Within HSE06, orthorhombic Ru<sub>3</sub>NiP<sub>2</sub> in Pmc2<sub>1</sub>, No. 26 is found to have a computed band gap of 0.0 eV.